{"compound": "C8H4Br3N", "space_group": "P2_1/c", "method": "r2SCAN+rVV10", "hole effective mass along the c axis [m_e]": 5.0, "hole eff. mass (b direction) [m_e]": 19}
{"compound": "RuTeSe", "space_group": "Fdd2", "method": "r2SCAN", "a-axis hole mass mh,a [m_e]": 0.38, "hole effective mass along the c axis [m_e]": 0.82, "hole eff. mass (b direction) [m_e]": 1.0}
{"compound": "ordered Ba0.5Ca0.5PbCl4", "space_group": "Pmmm", "method": "r2SCAN+rVV10", "hole eff. mass (b direction) [m_e]": 1.3, "a-axis hole mass mh,a [m_e]": 1.6, "hole effective mass along the c axis [m_e]": 1.8}
{"compound": "C12H10Br2", "space_group": "C2/c", "method": "r2SCAN+rVV10", "a-axis hole mass mh,a [m_e]": 3.5, "hole eff. mass (b direction) [m_e]": 34, "effective mass of holes along c* [m_e]": 41}
{"compound": "LiNaRbSb", "space_group": "R3m", "method": "r2SCAN+rVV10", "mh* (ab plane) [m_e]": 0.59, "hole effective mass along the c axis [m_e]": 23}
{"compound": "SnNiAg2F8", "space_group": "P2/m", "method": "r2SCAN+U", "mh* at 2° from [101] [m_e]": 3.5}
{"compound": "Na2PbTcF8", "space_group": "P2/m", "method": "r2SCAN", "hole effective mass at 3° from the a axis [m_e]": 3.5, "hole eff. mass (b direction) [m_e]": 5.2, "hole effective mass at 3° from the c* axis [m_e]": 43}
{"compound": "Rb6IBr2Cl3", "space_group": "C2/m", "method": "r2SCAN+rVV10", "hole eff. mass (b direction) [m_e]": 0.87, "hole effective mass along the c axis [m_e]": 50}
{"compound": "CuInV4S8", "space_group": "I-4m2", "method": "r2SCAN", "mh* (ab plane) [m_e]": 4.3, "hole effective mass along the c axis [m_e]": 37}
{"compound": "Al2NiBr8", "space_group": "C2/c", "method": "r2SCAN+U+rVV10", "hole effective mass at 23° from the c* axis [m_e]": 5.1, "mh* at 4° from [10−1] [m_e]": 5.8, "hole eff. mass (b direction) [m_e]": 6.2}
{"compound": "NbFrOBr4", "space_group": "C2", "method": "r2SCAN+rVV10", "mh* at 23° from [101] [m_e]": 1.9, "hole eff. mass (b direction) [m_e]": 4.0, "mh* at 2° from [10−1] [m_e]": 5.2}
{"compound": "Rb4FrBr5", "space_group": "Immm", "method": "r2SCAN+rVV10", "hole eff. mass (b direction) [m_e]": 0.42, "a-axis hole mass mh,a [m_e]": 42}
{"compound": "AuTlCl2", "space_group": "R-3m", "method": "r2SCAN+rVV10", "mh* (ab plane) [m_e]": 4.6, "hole effective mass along the c axis [m_e]": 0.60}
{"compound": "KHBr", "space_group": "C2/m", "method": "r2SCAN+rVV10", "hole effective mass at 6° from the c* axis [m_e]": 1.1, "hole eff. mass (b direction) [m_e]": 4.7, "hole effective mass at 6° from the a axis [m_e]": 5.9}
{"compound": "InCdRbCl6", "space_group": "P312", "method": "r2SCAN+rVV10", "mh* (ab plane) [m_e]": 6.5}
{"compound": "LiAl(SO4)2 (lithium aluminum sulfate)", "space_group": "C2/m", "method": "r2SCAN", "hole eff. mass (b direction) [m_e]": 1.4, "mh* at 19° from [101] [m_e]": 1.9, "mh* at 10° from [10−1] [m_e]": 6.0}
{"compound": "HgCuPO4", "space_group": "C2/m", "method": "r2SCAN", "hole eff. mass (b direction) [m_e]": 1.7, "hole effective mass at 4° from the a axis [m_e]": 7.1, "hole effective mass at 4° from the c* axis [m_e]": 42}
{"compound": "Tm2SmNa3Se6", "space_group": "C2/m", "method": "r2SCAN+rVV10", "a-axis hole mass mh,a [m_e]": 0.55, "hole eff. mass (b direction) [m_e]": 0.55, "effective mass of holes along c* [m_e]": 2.8}
{"compound": "VHgTeO6", "space_group": "C2/c", "method": "r2SCAN", "hole eff. mass (b direction) [m_e]": 7.3, "hole effective mass at 18° from the a* axis [m_e]": 20, "hole band mass in a direction inclined at 18° to [001] [m_e]": 42}
{"compound": "BaUNpS6", "space_group": "P-31c", "method": "r2SCAN+rVV10", "mh* (ab plane) [m_e]": 16}
{"compound": "Li2RuO3 (lithium ruthenate)", "space_group": "C2/c", "method": "r2SCAN", "hole eff. mass (b direction) [m_e]": 0.67, "a-axis hole mass mh,a [m_e]": 1.1, "effective mass of holes along c* [m_e]": 50}
{"compound": "ZrHI3", "space_group": "Ima2", "method": "r2SCAN+rVV10", "hole eff. mass (b direction) [m_e]": 1.2, "hole effective mass along the c axis [m_e]": 3.0, "a-axis hole mass mh,a [m_e]": 25}
{"compound": "CoCeLi2F8", "space_group": "Cmmm", "method": "r2SCAN+U", "hole eff. mass (b direction) [m_e]": 46, "a-axis hole mass mh,a [m_e]": 48}
{"compound": "CeTlS2Cl", "space_group": "P2_1/m", "method": "r2SCAN+rVV10", "a-axis hole mass mh,a [m_e]": 0.58, "hole eff. mass (b direction) [m_e]": 1.2, "effective mass of holes along c* [m_e]": 17}